formula & symmetry & case & method & remark & result & measured \\
\hline
alpha-quartz SiO$_{2}$ (0001) surface & No. 152 & 5.5-Å-thick slab & PBEsol & - & specific surface energy 2.34 J/m^2 & SiO2 (quartz, P3121): mean surface energy = 0.78 J/m² (powder) \\
ReTaSi$_{4}$ (100) surface & No. 12 & 15.8-Å-thick slab & PBE & - & mean NN distance 2.548 angstrom; distance between the top and bottom atomic planes of the slab 14.82 angstrom; shortest interatomic distance 2.407 angstrom & - \\
BiPbAu$_{4}$ & No. 119 & (001) biaxial strain, ε$_{∥}$ = -0.8% & PBE & - & unit cell dimension a 5.697 angstrom; cell parameter along the c axis 8.147 angstrom & - \\
HfIn$_{2}$MgO$_{6}$ & No. 164 & Bi$_{\mathrm{Mg}}$ defect, 1 in every 4 substituted & r2SCAN+SOC & doubtful: it includes the strain energy of another functional's geometry & energy of substitution 3.66 eV & - \\